First-principles data

Within RPBE on r2SCAN+rVV10 geometries, a shorted capacitor of polar (Pca21) Hf0.5Zr0.5O2 (111) between Ru(0001) electrodes (6 cation planes thick, ordered alloy, hcp Ru strained to fit the film, abrupt single-domain model, polarization counted from cubic fluorite, with 1 O added for each outermost cation at its top interface, polarized toward the top interface) (remark: not checked against measurements; includes any change in the interface's reconstruction) is found to have an energy of the oxidized interface relative to the stoichiometric one (uncorrected, referenced to O2 at 0 K) of -2.15 eV per O added.

The reaction Ru(tmm)(CO)3 → Ru(tmm)(CO)2* + CO (Ru(tmm)(CO)3 = tricarbonyl(trimethylenemethane)ruthenium) at a full inhibitor layer of butanethiol (bound by BuSH + OH* → C4H9S* + H2O; 3.0 per nm²) on hydroxylated m-ZrO2(-111) with 4.5 bridging OH/nm² (A = 1.33 nm² per cell) was studied in optB88-vdW//r2SCAN+rVV10 (remark: not checked against measurements; a spectator ligand has slipped on or left its metal; the separated products may be too high), where its ΔE_rxn (separated reactants → separated products) equals 1.23 eV.

A substitutional N impurity at the O site (N_O) in ordered Hf0.5Zr0.5O2 (P21) (ordered alloy, lattice site 2a, coordination shell Zr ×2, Hf ×1, O ×1 at avg. 2.21 Å) was studied in G₀W₀@r2SCAN + r2SCAN relaxation energies (remark: a charge may not be stable; an unsure finite-size correction; the carriers may be the host's own; the host's gap may be too narrow; not converged with the cell's size; not checked against measurements), where its (4+/5+) CTL above the VBM equals 0.09 eV.

the reaction CH3CH2CH2CH2* → CH3CH2CHCH2* + H* on Ir(211) was studied in harmonic transition-state theory on RPBE//rev-vdW-DF2, where its log10 k_fwd (s⁻¹) at 200 °C equals 10.7, its log10 k_fwd (s⁻¹) at 300 °C equals 11.0, its log10 k_fwd (s⁻¹) at 400 °C equals 11.3 and its log10 of the reverse reaction rate per site in s⁻¹ at unit coverages and 300 °C equals 5.1.